trigonal ZrHfNbN3 in P3m1 | HSE03 | computed electronic band gap: 0.00 eV
AuGaS2 in I-42d, on the lattice of AgGaS2 | DFT-HSE06 | computed electronic band gap: 0.96 eV
monoclinic CsRbTlInTe2 in Pm | evGW0@r2SCAN | computed electronic band gap: 1.91 eV
trigonal InSnSb in P3m1 | DFT-HSE06 | computed electronic band gap: 0.00 eV
rhombohedral SrSc2HfO6 in R-3 | GW (G₀W₀@PBEsol) | computed electronic band gap: 6.19 eV
trigonal PdNi2InSb in P3m1 | PBEsol+DMFT | computed electronic band gap: 0.00 eV
monoclinic Y3In3Bi2O14 in C2 | DD-r2SCANH | computed electronic band gap: 3.11 eV
orthorhombic ordered Ba0.25Ca0.75Se in Cmmm | DFT-HSE06 | computed electronic band gap: 2.87 eV
tetragonal PtAu2Al in I-4m2 | DFT-HSE06 | computed electronic band gap: 0.00 eV
tetragonal FeS in P4/nmm | HSE06+D3(BJ) | computed electronic band gap: 0.00 eV [experiment: FeS (phase not stated): band gap 0.1 eV]
orthorhombic YCo4Sn in Cmmm | HSEsol | computed electronic band gap: 0.00 eV
wurtzite ZnSe in P63mc, +1% strain applied along the [11-20] axis | PBE0 | computed electronic band gap: 3.06 eV [experiment: unstrained ZnSe (wurtzite, P63mc): band gap 2.83 eV]
tetragonal Cd2Zr2Zn in I4/mmm, in the Mg2Zr2Zn lattice | DFT-HSE06 | computed electronic band gap: 0.00 eV
monoclinic InGaAl2P2Sb2 in Pm | HISS+SOC | computed electronic band gap: 1.07 eV
trigonal ordered Zr0.5Ti0.5N in P-3m1 | DFT-HSE06 | computed electronic band gap: 0.00 eV
hexagonal ZrNb2AlC2 in P63/mmc | DFT (LDA) | computed electronic band gap: 0.00 eV